Simulation summary

With PBE0-D3(BJ)//ωB97X-D3(BJ), we obtain for the gas-phase dissociative ionization e⁻ + Hf(CH2tBu)Cl3 → Hf(CH2tBu)Cl2 + Cl⁺ + 2 e⁻ (remark: not checked against measurements) a thermochemical threshold at 0 K of 18.32 eV. Calculations on the gas-phase dissociative electron attachment e⁻ + ZrCpCl3 → ZrCl3⁻ + Cp with B2GP-PLYP-D3(BJ)//ωB97X-D3(BJ) (remark: not checked against measurements; a ground state's spin is unsure; spin-contaminated) yield a thermochemical threshold at 0 K of 3.14 eV. Calculations on H atom elimination from CH2Br upon gas-phase electron capture to leave the CHBr⁻ anion with B2GP-PLYP-D3(BJ)//ωB97X-D3(BJ) (remark: not checked against measurements) yield a thermochemical threshold at 0 K of 2.92 eV. With B2GP-PLYP-D3(BJ)//ωB97X-D3(BJ), we obtain for the gas-phase electron-impact dissociative ionization e + ZrF3Cl → ZrF2Cl⁺ + F + 2e (remark: not checked against measurements) a thermochemical threshold at 0 K of 14.56 eV. Calculations on dissociative ionization of gaseous SnClI3 into SnI3 + Cl⁺ + 2 e⁻ by electron impact with PBE0-D3(BJ)//ωB97X-D3(BJ) (remark: not checked against measurements) yield a thermochemical threshold at 0 K of 16.29 eV. With B2GP-PLYP-D3(BJ)//ωB97X-D3(BJ), we obtain for the gas-phase dissociative ionization e⁻ + Ru(dmpd)2 → Ru(dmpd)⁺ + dmpd + 2 e⁻ (dmpd: 2,4-dimethylpentadienyl) (remark: not checked against measurements; spin-contaminated) a thermochemical threshold at 0 K of 10.75 eV. With ωB97M-V//ωB97X-D3(BJ), we obtain for the gas-phase ion-pair formation e⁻ + Ru(PhEt)(cod) → Ru(cod)⁻ + PhEt⁺ + e⁻ (PhEt: ethylbenzene, cod: 1,5-cyclooctadiene) (remark: not checked against measurements) a thermochemical threshold at 0 K of 11.19 eV. Calculations on the gas-phase dissociative ionization e⁻ + iPr-fmd → (CH3)2CHNCNCH(CH3)2⁺ + H + 2 e⁻ (parent molecule: the neutral radical of the N,N'-diisopropylformamidinato ligand) with B2GP-PLYP-D3(BJ)//ωB97X-D3(BJ) (remark: not checked against measurements) yield a thermochemical threshold at 0 K of 9.60 eV.